DFT results

crystal	symmetry	case	theory	DOS within ~0.2 eV of E$_{F}$ [states/eV per atom]
ZrHfN$_{2}$(110)	P4/mmm	4.5 Å film	r2SCAN	0.497